Within r2SCAN meta-GGA, BeBCN3 [P1] is found to have a total magnetic moment per atom of 0.00 μ_B/atom. CsRuP [P4/nmm] was studied in DFT (PBE), where its total magnetic moment per atom equals 0.00 μ_B/atom.